Compound, Symmetry, Case, Theory, Remark, Result
orthorhombic FeIrSe3, Cmc21, -, PBEsol, -, E_f -0.2 eV per atom
hexagonal NdRh6Ge4, P-6m2, 4 GPa, PBEsol, -, spectral reflectance at 589 nm 52.46 %; RI at 589 nm 3.448; imaginary refractive index (589 nm) 3.038; RI at 193 nm 1.829; imaginary refractive index (193 nm) 1.997
orthorhombic Al5NPAs3, Imm2, with the lattice vectors of Ga5NPAs3, LDA, -, calculated band gap Eg 0.8 eV
rhombohedral CaFeSb2O6, R3, -, HSE12s, -, magnetic moment per atom 0.4 Bohr magnetons per atom
CoNiAl2, Pmma, +2% biaxial strain in the (010) plane, LAK, -, N(E) within ~0.2 eV of EF 0.518 states/eV per atom
AgSbS2, Pnma, -0.5% biaxial strain in the (010) plane, PBEsol, doubtful, conduction-band effective mass 0.33 m₀
tetragonal Ta2VPd9, P4/mmm, -, SevenNet-l3i5 (machine-learned potential), -, VRH shear modulus G 59.89 GPa; Young's modulus E in the Hill approximation 161.8 GPa; elastic constant C11 247.1 GPa; elastic constant C12 145.4 GPa; elastic constant C13 150.6 GPa; elastic constant C33 242.0 GPa
triclinic MgGe2O5, P-1, -, G0W0+BSE, -, n_BSE(589 nm) 1.835